Simulation summary

According to r2SCAN, an O atom (bonded to 3 In; to 4 In without the defect; 3.73 Å from the defect) at interstitial H (charge -1; as a hydroxyl; nearest metals Zn at 2.4 Å, Zn at 2.4 Å, Ga at 2.6 Å, In at 2.9 Å and In at 3.5 Å) in low-density amorphous structure of InGaZnO4 at 5.24 grams per cubic centimetre (remark: not checked against measurements; a learned potential made the glass; it may ionize in a larger cell; metals trap two of the electrons, and in HSE06 such forms are almost never as stable as charge +1; without the cell's charged background, about 0.2 eV higher per unit of positive charge; with the core hole its sign may differ) has an initial-state O 1s binding energy relative to the average for oxygen in the defect-free film of -0.82 eV and an initial-state oxygen 1s core-electron binding energy minus that of the same atom without the defect of -0.82 eV.